Relaxed structures from a DFT study of interstitial H near the interface of Al2O3 on In-terminated InAs(001)

They can include metastable forms and reference structures, such as a clean host or a free molecule. Learned potentials proposed many of the starting structures, and made any amorphous part.

A periodic cell (Al62As40H3In48O104, charge -1), relaxed in r2SCAN:
257
Lattice="12.2171 0 0 0 12.2171 0 -0.1269 -0.2775 28.9809" pbc="T T T"
In 8.713 11.7 0.244
In 2.66 0.227 0.329
In 8.967 6.137 0.545
In 6.258 8.646 0.478
In 11.912 9.124 0.506
In 6.222 2.892 0.569
As 1.358 4.135 1.421
As 4.379 7.269 1.617
H 9.81 0.347 1.794
As 4.421 1.485 1.85
As 1.454 10.615 1.792
As 10.815 1.494 2.024
As 10.666 7.415 2.041
As 7.309 10.522 2.022
As 7.558 4.54 2.066
In 0.098 5.796 3.244
In 2.989 8.96 3.209
In 2.872 3.02 3.324
In 5.9 6.022 3.435
In 9.092 9.024 3.383
In 9.119 2.997 3.493
In 0.063 12.069 3.513
In 5.869 12.171 3.467
As 1.489 7.45 4.805
As 7.54 1.408 4.902
As 4.409 4.459 4.929
As 10.719 4.476 4.929
As 7.512 7.537 4.897
As 4.434 10.488 4.873
As 10.618 10.559 4.907
As 1.521 1.448 4.971
In 5.994 2.932 6.422
In 9.081 5.991 6.377
In 12.15 8.958 6.367
In 6.026 9.055 6.442
In 2.997 12.057 6.449
In 9.072 12.082 6.429
In 12.145 2.912 6.483
In 2.954 6.019 6.474
As 7.549 4.466 7.914
As 10.601 7.479 7.937
As 1.425 10.532 7.909
As 4.517 1.374 7.966
As 10.585 1.393 7.964
As 1.442 4.453 7.988
As 4.541 7.507 7.977
As 7.545 10.577 7.979
In 3.021 9.086 9.433
In 12.122 12.056 9.44
In 2.971 2.902 9.474
In 9.053 2.945 9.461
In 6.045 5.947 9.507
In 12.072 5.922 9.497
In 9.072 9.004 9.462
In 6.048 12.113 9.534
As 1.496 7.48 10.849
As 1.408 1.381 10.982
As 4.526 4.373 11.014
As 7.574 7.475 11.028
As 10.607 10.545 10.966
As 4.485 10.607 11.036
As 7.561 1.462 11.051
As 10.562 4.389 11.078
In 2.949 5.95 12.403
In 0.027 9.013 12.35
In 9.112 -0.111 12.486
In 6.01 9.011 12.503
In 2.967 -0.034 12.55
In 12.087 2.811 12.575
In 9.099 5.985 12.611
In 6.018 2.913 12.656
As 4.383 7.497 13.927
As 10.836 7.5 13.895
As 7.492 10.656 13.938
As 1.435 4.424 13.976
As 1.415 10.579 13.964
As 10.656 1.226 14.206
As 4.466 1.38 14.222
As 7.472 4.535 14.206
In 9.216 9.151 15.143
In 8.776 2.593 15.374
In 3.192 3.281 15.511
In 0.002 5.944 15.522
In 2.932 9.141 15.502
In 5.74 5.996 15.635
H 8.239 7.714 15.664
In 12.011 11.663 15.711
In 5.895 11.87 15.716
O 7.202 1.329 16.015
O 4.723 10.088 16.143
O 11.003 9.889 16.257
O 4.016 4.998 16.507
O 10.883 5.12 16.754
O 6.372 7.544 16.937
O 1.388 6.697 16.993
O 1.187 0.074 17.219
O 3.759 7.694 17.179
Al 5.147 8.757 17.228
O 2.394 2.616 17.335
O 8.289 9.818 17.257
O 8.935 2.668 17.429
O 1.749 9.629 17.476
Al 3.033 6.08 17.559
O 9.738 7.731 17.602
Al 7.948 8.077 17.567
Al 9.786 5.955 17.736
Al 7.261 1.356 17.778
O 11.468 1.8 17.807
O 8.139 5.338 17.822
Al 10.744 9.189 17.843
Al 0.937 1.684 17.919
O 6.015 0.076 17.953
Al 1.346 8.07 18.12
Al 1.858 11.146 18.375
O 8.664 0.463 18.451
Al 8.667 10.954 18.521
Al 8.211 3.782 18.572
O 5.695 9.624 18.617
Al 9.984 1.759 18.709
O 6.723 2.788 18.743
O 10.43 10.661 18.791
O 2.619 4.879 18.947
O 12.003 8.452 18.898
O 3.421 11.485 18.934
Al 2.945 3.139 18.953
Al 5.097 11.239 18.997
O 2.395 7.365 19.344
O 7.567 7.715 19.308
O 5.516 5.129 19.436
O 10.017 5.889 19.478
O 1.608 2.124 19.586
O 9.206 3.052 19.867
Al 6.382 6.51 19.884
O 0.782 11.531 19.867
O 8.041 10.224 19.952
O 4.232 2.642 20.088
Al 5.796 3.545 20.052
Al 11.19 11.518 20.137
Al 6.575 9.161 20.191
O 10.609 0.94 20.307
O 0.225 6.17 20.331
Al 1.947 5.719 20.408
O 5.274 7.823 20.358
O 11.551 3.389 20.483
Al 11.126 5.033 20.522
Al 11.646 7.818 20.543
Al 3.564 7.916 20.542
Al 9.07 6.617 20.837
O 5.555 10.798 20.771
Al 0.849 2.804 21.02
O 9.904 8.16 20.957
O 7.464 6.08 21.241
O 2.992 9.43 21.226
Al 1.545 -0.051 21.392
Al 10.094 2.399 21.363
Al 8.937 9.737 21.422
O 1.732 4.237 21.55
O 3.11 6.511 21.503
O 10.614 10.541 21.51
O 3.3 0.097 21.621
Al 4.229 1.655 21.644
O 6.691 3.589 21.582
O 5.929 1.095 21.674
O 10.108 5.509 21.864
O 0.32 8.281 21.933
O 7.365 8.813 21.933
Al 4.095 10.662 21.927
O 0.83 1.407 22.082
Al 6.606 11.742 22.234
O 8.77 1.675 22.345
O 8.284 11.173 22.337
O 0.861 10.943 22.448
Al 1.669 9.34 22.489
Al 7.081 2.187 22.614
Al 7.089 5.152 22.711
O 3.827 2.715 22.933
O 10.977 2.982 22.933
O 5.287 5.176 23.006
Al 4.044 6.423 22.967
Al 11.436 10.773 23.076
O 4.839 7.935 23.167
O 5.376 10.944 23.177
Al 1.518 4.595 23.325
Al 8.991 0.197 23.441
O 0.141 5.623 23.38
Al 6.553 8.165 23.384
O 10.859 0.22 23.495
O 8.454 4.323 23.51
Al 12.086 1.709 23.627
Al 10.457 4.958 23.572
O 3.034 10.403 23.581
O 7.176 0.575 23.804
Al 0.022 7.439 23.758
O 1.816 8.219 23.81
Al 4.787 3.742 23.922
O 2.856 5.572 24.037
O 7.243 6.625 23.965
O 11.523 9.363 24.125
O 6.33 2.844 24.19
O 1.092 3.152 24.228
O 10.467 6.733 24.253
Al 4.27 11.328 24.443
O 8.958 11.298 24.936
O 6.599 9.088 24.969
Al 2.71 9.164 25.028
O 4.498 0.702 25.057
Al 8.362 3.634 25.122
O 0.685 0.908 25.173
Al 6.494 1.288 25.332
O 10.082 4.164 25.331
Al 7.488 10.493 25.533
O 4.513 4.525 25.561
O 0.357 7.516 25.645
Al 3.401 5.949 25.726
Al 1.338 2.48 25.831
Al 7.333 6.403 25.756
O 3.593 7.747 25.758
O 4.235 10.157 25.766
O 8.195 2.012 25.896
Al 12.026 9.273 25.852
O 1.479 10.137 25.944
Al 10.466 6.931 25.981
O 7.275 4.626 26.148
Al 5.225 8.439 26.17
O 6.454 11.75 26.235
O 11.447 10.935 26.324
Al 0.746 11.774 26.331
O 5.867 6.872 26.548
O 8.758 7.117 26.469
Al 9.773 11.123 26.512
Al 4.111 1.401 26.639
O 5.673 2.237 26.73
O 2.789 2.421 26.706
Al 5.693 4.042 26.77
O 10.687 8.516 26.821
O 0.186 3.149 26.944
Al 10.912 4.063 26.866
O 8.389 10.025 26.984
O 2.278 5.67 27.054
O 11.398 5.754 27.062
Al 5.104 10.978 27.117
Al 0.758 6.64 27.155
Al 8.797 1.761 27.573
O 4.053 -0.017 27.744
O 9.603 0.195 27.655
Al 9.093 8.56 27.729
O 5.522 9.399 27.718
O 1.003 0.334 27.902
O 10.084 2.896 27.928
H 9.135 5.052 28.052
O 5.089 4.227 28.409
O 0.909 7.754 28.431
In 12.031 2.013 28.745
O 7.616 1.375 28.816
O 8.007 7.729 28.903
O 9.959 9.764 28.923
In 3.178 5.052 28.974

A periodic cell (Al62As40H3In48O104, charge -1), relaxed in r2SCAN:
257
Lattice="12.2171 0 0 0 12.2171 0 -0.1269 -0.2775 28.9809" pbc="T T T"
In 3.291 5.449 0.026
O 10.128 10.005 0.024
In 2.792 11.935 0.204
In 8.884 6.103 0.535
In 6.287 8.773 0.475
In 6.076 2.866 0.56
In 11.923 9.017 0.575
In 9.213 11.829 0.626
As 1.379 4.173 1.431
As 4.407 7.356 1.627
As 4.316 1.337 1.795
As 10.71 1.339 1.898
As 1.277 10.61 1.947
As 7.391 10.594 2.002
As 7.458 4.516 2.057
As 10.577 7.349 2.074
In 0.048 5.763 3.23
In 2.904 8.974 3.187
In 2.848 2.912 3.268
In 9.104 2.928 3.327
In 5.854 6.013 3.439
In 9.014 9.001 3.393
In 5.853 12.154 3.421
In 12.09 12.066 3.556
As 1.465 7.404 4.802
As 7.531 1.394 4.865
As 4.358 4.405 4.897
As 10.667 4.39 4.875
As 7.465 7.502 4.923
As 4.41 10.466 4.852
As 1.441 1.415 4.955
As 10.518 10.505 4.978
In 9.064 5.938 6.328
In 5.983 2.914 6.372
In 12.12 8.919 6.351
In 5.975 9.036 6.433
In 2.952 12.033 6.393
In 8.988 12.063 6.444
In 12.101 2.884 6.468
In 2.921 5.96 6.454
As 4.487 1.352 7.924
As 7.53 4.438 7.898
As 10.568 7.433 7.921
As 1.401 10.504 7.89
As 10.541 1.368 7.962
As 1.395 4.424 7.989
As 4.497 7.472 7.966
As 7.48 10.551 8
In 2.95 2.874 9.444
In 9.046 8.979 9.439
In 2.991 9.062 9.421
In 12.09 12.029 9.416
In 9.023 2.923 9.46
In 6.028 5.93 9.483
In 12.042 5.902 9.499
In 5.99 12.105 9.531
As 1.466 7.465 10.848
As 1.385 1.357 10.966
As 7.523 1.444 11.048
As 4.502 4.353 10.988
As 7.552 7.458 11.02
As 10.581 10.519 10.953
As 4.445 10.591 11.04
As 10.531 4.371 11.085
In 2.938 5.937 12.388
In 0.006 9.002 12.354
In 5.996 9.006 12.5
In 9.08 12.081 12.471
In 2.932 -0.049 12.561
In 12.078 2.799 12.57
In 9.079 5.981 12.62
In 5.987 2.906 12.651
As 4.361 7.492 13.912
As 10.817 7.497 13.903
As 7.472 10.648 13.945
As 1.423 4.42 13.971
As 1.387 10.566 13.982
As 10.631 1.212 14.186
As 4.432 1.383 14.224
As 7.439 4.532 14.201
In 9.205 9.156 15.164
In 8.759 2.592 15.366
In 3.175 3.295 15.532
In 0.006 5.952 15.529
In 2.92 9.134 15.524
In 5.717 6.012 15.644
H 8.242 7.707 15.662
In 11.996 11.681 15.736
In 5.871 11.883 15.725
O 7.186 1.333 16.005
O 4.722 10.09 16.121
O 10.997 9.902 16.267
O 3.998 5.018 16.517
O 10.896 5.12 16.761
O 6.377 7.558 16.925
O 1.384 6.722 16.995
O 3.77 7.709 17.144
O 1.178 0.079 17.23
Al 5.156 8.775 17.225
O 2.381 2.622 17.346
O 8.304 9.811 17.263
O 8.922 2.674 17.414
O 1.743 9.636 17.483
Al 3.028 6.11 17.593
O 9.748 7.73 17.603
Al 7.953 8.066 17.579
Al 9.797 5.954 17.744
Al 7.251 1.366 17.774
O 11.453 1.789 17.778
O 8.147 5.345 17.798
O 6.001 0.088 17.947
Al 0.922 1.69 17.934
Al 10.737 9.199 17.858
Al 1.33 8.083 18.138
O 8.655 0.468 18.435
Al 1.851 11.152 18.392
Al 8.668 10.961 18.525
Al 8.204 3.792 18.563
O 5.703 9.645 18.609
Al 9.977 1.762 18.7
O 6.712 2.801 18.729
O 10.43 10.676 18.8
O 11.999 8.473 18.92
O 3.42 11.495 18.921
Al 2.929 3.146 18.97
O 2.606 4.885 18.958
Al 5.094 11.253 19.012
O 2.426 7.371 19.318
O 7.563 7.718 19.309
O 5.521 5.141 19.431
O 10.008 5.884 19.486
O 1.585 2.137 19.596
O 9.197 3.049 19.849
Al 6.377 6.521 19.905
O 0.783 11.535 19.886
O 8.038 10.233 19.951
O 4.225 2.656 20.09
Al 5.793 3.555 20.053
Al 6.568 9.177 20.197
Al 11.19 11.525 20.156
O 10.612 0.951 20.295
O 0.23 6.202 20.333
O 5.266 7.84 20.343
Al 1.941 5.715 20.427
O 11.544 3.411 20.456
Al 11.135 5.058 20.539
Al 11.648 7.847 20.578
Al 3.56 7.932 20.559
Al 9.073 6.631 20.845
O 5.544 10.801 20.776
Al 0.822 2.811 21.04
O 9.901 8.179 20.954
O 2.982 9.444 21.245
O 7.469 6.095 21.25
Al 1.543 -0.049 21.42
Al 10.091 2.411 21.353
Al 8.93 9.755 21.43
O 3.095 6.524 21.506
O 10.616 10.548 21.527
O 3.298 0.105 21.626
O 6.713 3.605 21.567
O 1.711 4.244 21.566
O 5.922 1.109 21.653
Al 4.223 1.667 21.655
O 10.127 5.551 21.88
O 7.363 8.823 21.927
O 0.322 8.301 21.965
Al 4.093 10.669 21.962
O 0.828 1.41 22.097
Al 6.603 11.764 22.249
O 8.774 1.694 22.335
O 8.282 11.193 22.334
Al 1.674 9.357 22.526
O 0.855 10.952 22.48
Al 7.08 2.196 22.6
Al 7.099 5.165 22.725
O 3.833 2.75 22.928
O 10.989 2.986 22.902
O 5.289 5.191 22.981
Al 4.041 6.429 22.968
O 4.835 7.945 23.125
Al 11.427 10.777 23.108
O 5.386 10.95 23.189
Al 8.98 0.219 23.449
Al 1.51 4.601 23.35
O 0.144 5.644 23.4
Al 6.545 8.177 23.377
O 10.852 0.23 23.505
O 8.493 4.373 23.523
Al 12.07 1.714 23.642
Al 10.445 4.985 23.597
O 3.048 10.428 23.611
O 7.165 0.614 23.774
Al 0.032 7.452 23.813
Al 4.808 3.763 23.922
O 1.81 8.253 23.856
O 2.849 5.593 24.044
O 7.24 6.641 23.967
O 6.372 2.895 24.163
O 1.051 3.159 24.246
O 11.504 9.372 24.172
O 10.482 6.743 24.307
Al 4.307 11.352 24.482
O 6.585 9.097 24.95
O 8.923 11.354 24.943
O 4.522 0.767 24.992
Al 8.363 3.64 25.124
Al 2.702 9.207 25.081
O 0.652 0.911 25.217
Al 6.504 1.302 25.328
O 10.104 4.137 25.34
O 4.545 4.581 25.539
Al 7.479 10.483 25.567
Al 3.42 5.981 25.729
O 0.384 7.529 25.698
Al 1.321 2.484 25.845
Al 7.347 6.424 25.762
O 3.613 7.779 25.762
O 4.208 10.199 25.818
O 8.204 2.016 25.891
Al 11.998 9.282 25.907
Al 10.473 6.91 26.041
O 1.444 10.155 25.993
O 7.295 4.652 26.155
Al 5.253 8.462 26.172
O 6.428 11.755 26.2
O 11.4 10.94 26.385
Al 0.707 11.787 26.398
O 5.868 6.876 26.547
O 8.769 7.122 26.498
Al 9.72 11.192 26.53
Al 4.127 1.493 26.568
O 2.812 2.518 26.622
O 5.688 2.317 26.676
Al 5.697 4.104 26.778
Al 10.921 4.022 26.888
O 10.747 8.453 26.943
O 8.462 9.978 26.928
O 0.197 3.102 27.021
O 2.309 5.69 27.069
O 11.42 5.712 27.072
Al 0.764 6.618 27.192
Al 5.085 11.017 27.184
Al 8.746 1.79 27.609
O 5.691 9.434 27.648
O 4.155 0.165 27.698
O 9.537 0.217 27.702
Al 9.112 8.579 27.776
O 1.044 0.298 27.982
O 10.084 2.886 27.956
H 9.118 5.03 28.054
O 5.019 4.263 28.403
O 0.937 7.592 28.579
H 3.503 10.147 28.706
O 7.549 1.557 28.83
In 12.026 1.972 28.805
O 8.008 7.733 28.934

A periodic cell (Al62As40H3In48O104, charge +1), relaxed in HSE06:
257
Lattice="12.2171 0 0 0 12.2171 0 -0.1269 -0.2775 28.9809" pbc="T T T"
O 10.149 9.75 0.023
In 2.683 0.153 0.302
In 6.293 8.781 0.486
In 6.114 3.03 0.636
In 8.94 6.139 0.6
In 12.052 8.825 0.606
In 8.796 0.221 0.731
H 9.631 9.722 0.834
As 1.425 4.209 1.462
As 4.454 7.347 1.651
As 1.45 10.558 1.78
As 4.412 1.448 1.858
As 10.749 1.435 1.936
As 7.461 10.604 1.985
As 7.554 4.567 2.14
As 10.606 7.369 2.187
In 3.011 8.977 3.236
In 2.882 2.995 3.338
In 0.11 5.767 3.3
In -0.014 12.042 3.428
In 9.193 2.992 3.46
In 5.898 6.046 3.484
In 9.084 9.049 3.543
In 5.91 12.137 3.47
As 1.515 7.446 4.815
As 1.469 1.407 4.912
As 7.571 1.42 4.879
As 4.414 4.449 4.938
As 4.452 10.494 4.887
As 10.734 4.453 4.965
As 7.492 7.538 4.964
As 10.642 10.582 4.972
In 6.02 2.932 6.414
In 9.1 5.988 6.401
In 12.179 8.952 6.392
In 2.977 12.074 6.419
In 12.162 2.872 6.492
In 2.963 6 6.493
In 6.015 9.068 6.495
In 9.061 12.106 6.459
As 4.518 1.375 7.937
As 7.565 4.46 7.917
As 10.618 7.48 7.945
As 1.449 10.535 7.91
As 10.589 1.394 7.986
As 1.442 4.436 7.987
As 4.533 7.501 7.994
As 7.549 10.587 7.999
In 12.129 12.046 9.448
In 2.986 2.897 9.472
In 9.061 2.947 9.486
In 6.058 5.948 9.512
In 12.081 5.91 9.507
In 9.085 9.009 9.474
In 3.025 9.086 9.456
In 6.034 12.124 9.539
As 1.495 7.475 10.847
As 1.419 1.379 10.977
As 7.553 1.464 11.048
As 4.532 4.374 11.002
As 7.588 7.475 11.023
As 10.618 10.543 10.972
As 4.485 10.616 11.042
As 10.568 4.394 11.091
In 2.953 5.947 12.399
In 0.028 8.998 12.361
In 9.107 -0.112 12.482
In 6.028 9.02 12.501
In 2.965 -0.03 12.571
In 12.101 2.811 12.584
In 9.102 5.991 12.633
In 6.015 2.919 12.661
As 4.376 7.518 13.895
As 10.835 7.507 13.907
As 7.496 10.665 13.934
As 1.44 4.431 13.975
As 1.416 10.569 13.965
As 10.65 1.23 14.192
As 4.46 1.401 14.226
As 7.463 4.538 14.207
In 9.217 9.167 15.156
In 8.772 2.594 15.389
In 3.174 3.29 15.544
In 0.005 5.945 15.534
In 2.944 9.153 15.517
In 5.703 6.019 15.613
H 8.248 7.728 15.636
In 12.017 11.669 15.712
In 5.896 11.887 15.718
O 7.207 1.332 16.014
O 4.745 10.092 16.108
O 10.992 9.918 16.259
O 4.003 5.02 16.501
O 10.875 5.143 16.746
O 6.39 7.548 16.893
O 1.388 6.708 16.986
O 3.773 7.707 17.115
O 1.169 0.073 17.218
Al 5.167 8.762 17.198
O 8.3 9.824 17.259
O 2.387 2.607 17.353
O 8.941 2.665 17.43
O 1.743 9.627 17.472
Al 3.031 6.107 17.583
O 9.735 7.736 17.595
Al 7.949 8.087 17.568
Al 7.268 1.351 17.781
O 11.468 1.801 17.812
Al 9.798 5.963 17.76
Al 10.737 9.196 17.844
O 6.019 0.065 17.933
Al 0.93 1.677 17.95
O 8.163 5.337 17.871
Al 1.337 8.071 18.123
Al 1.853 11.146 18.373
O 8.669 0.462 18.451
Al 8.669 10.956 18.531
Al 8.225 3.77 18.586
O 5.685 9.615 18.602
Al 9.991 1.754 18.72
O 6.737 2.781 18.744
O 10.428 10.659 18.799
O 11.998 8.447 18.899
O 3.422 11.481 18.903
Al 2.94 3.134 18.967
O 2.62 4.871 18.957
Al 5.095 11.232 18.981
O 2.444 7.35 19.293
O 7.546 7.733 19.286
O 5.527 5.126 19.435
O 10.069 5.919 19.497
O 1.606 2.13 19.616
O 9.229 3.05 19.872
Al 6.399 6.506 19.871
O 0.78 11.544 19.861
Al 5.801 3.541 20.043
O 8.027 10.237 19.958
O 4.243 2.635 20.075
Al 11.189 11.515 20.145
Al 6.568 9.157 20.179
O 10.616 0.939 20.313
O 0.257 6.174 20.342
Al 1.963 5.693 20.429
O 5.281 7.812 20.365
O 11.568 3.386 20.514
Al 11.16 5.032 20.534
Al 11.63 7.805 20.544
Al 3.572 7.913 20.529
O 5.539 10.788 20.754
Al 9.101 6.6 20.863
O 9.891 8.16 20.963
Al 0.862 2.809 21.066
O 7.491 6.06 21.212
O 2.983 9.417 21.223
Al 1.533 -0.04 21.393
Al 10.107 2.391 21.376
Al 8.926 9.733 21.421
O 3.113 6.52 21.497
O 10.595 10.546 21.511
O 3.29 0.094 21.599
Al 4.244 1.637 21.62
O 6.696 3.569 21.574
O 1.744 4.241 21.6
O 5.94 1.073 21.655
O 10.147 5.509 21.878
O 0.278 8.284 21.945
O 7.351 8.808 21.917
Al 4.076 10.665 21.906
O 0.833 1.407 22.121
Al 6.602 11.72 22.231
O 8.779 1.666 22.357
O 0.837 10.942 22.424
O 8.277 11.144 22.374
Al 1.641 9.343 22.463
Al 7.083 2.162 22.602
Al 7.093 5.13 22.673
O 3.851 2.683 22.917
O 10.985 2.986 22.96
O 5.299 5.157 22.993
Al 4.058 6.406 22.953
Al 11.419 10.778 23.073
O 4.835 7.913 23.215
O 5.352 10.932 23.157
Al 1.559 4.603 23.393
O 0.17 5.617 23.444
Al 6.549 8.155 23.359
Al 8.982 0.189 23.457
O 10.852 0.219 23.508
O 8.456 4.331 23.496
Al 10.484 4.945 23.578
O 2.996 10.431 23.585
Al 12.072 1.704 23.66
O 7.161 0.562 23.791
Al 0.034 7.444 23.784
O 1.769 8.26 23.803
Al 4.803 3.713 23.899
O 7.252 6.616 23.911
O 2.912 5.602 24.072
O 6.357 2.833 24.188
O 11.477 9.411 24.169
O 1.113 3.144 24.285
O 10.489 6.735 24.257
Al 4.254 11.332 24.421
O 6.595 9.063 24.964
Al 2.608 9.216 25.04
O 8.941 11.351 24.991
O 4.524 0.69 25.066
Al 8.322 3.632 25.091
O 0.586 0.921 25.267
Al 6.481 1.26 25.319
O 10.055 4.162 25.33
O 4.492 4.407 25.541
Al 7.502 10.457 25.54
Al 3.62 6.017 25.745
Al 7.243 6.36 25.678
O 0.4 7.576 25.676
O 4.218 10.179 25.75
O 3.477 7.837 25.791
O 8.175 2.02 25.881
Al 1.333 2.46 25.885
Al 11.948 9.286 25.885
Al 10.424 6.867 25.976
O 1.4 10.197 25.992
Al 5.14 8.461 26.06
O 7.235 4.611 26.155
O 6.468 11.719 26.241
O 5.617 6.76 26.265
O 8.678 7.056 26.428
Al 0.639 11.797 26.439
O 11.357 10.906 26.518
Al 9.675 11.18 26.605
Al 4.122 1.348 26.653
O 5.676 2.187 26.764
O 2.759 2.292 26.782
Al 5.659 3.975 26.757
Al 10.931 4.045 26.832
O 10.668 8.41 26.858
O 0.214 3.156 27.03
O 2.406 5.678 27.031
O 11.446 5.721 26.985
O 8.423 9.945 26.958
Al 0.827 6.585 27.081
Al 5.123 10.94 27.092
Al 8.752 1.836 27.545
O 9.441 0.227 27.748
Al 9.038 8.456 27.651
O 5.518 9.333 27.658
O 4.07 -0.078 27.764
O 10.082 2.914 27.906
O 0.937 0.366 28.028
H 9.258 5.114 28.12
O 5.036 4.26 28.392
O 1 7.453 28.543
In 11.984 2.096 28.822
O 7.599 1.638 28.877
O 7.961 7.69 28.883
In 3.155 5.225 28.977
